First-principles data

| Crystal | Space group | Case | Functional | Result |
|---|---|---|---|---|
| Sr2Sc2O5 | C2/m | - | DFT-HSE06 | ΔEf -3.26 eV atom⁻¹ |
| 3R-CuAlO₂ | - | (10-10) biaxial strain, ε = +1% | DFT-HSE06 | computed band gap 3.35 eV |